Calculated properties

Compound & Symmetry & Case & Theory & Remark & Result \\
\hline
Ga3AlP4 & Amm2 & under an applied pressure of 4.5 GPa & PBE+D3 & doubtful & m_e* 0.40 m0 \\
TaNbO4 & Cmmm & at 20 GPa & LAK & - & DOS near E_F (about ±0.2 eV) 0.404 states/eV per atom \\
Al4PAs2Sb & Amm2 & - & PBE & - & mass density 3.489 g/cm3; average nearest-neighbour interatomic distance 2.464 Å; a-axis lattice constant 4.102 Å; b lattice parameter 8.214 Å; c lattice constant 11.60 Å; mean bond length between the Al site and its 4 nearest neighbours 2.515 Å \\
Al2AsSb & R3m & - & PBE & - & C13 28.68 GPa; C33 114.9 GPa; C44 29.36 GPa \\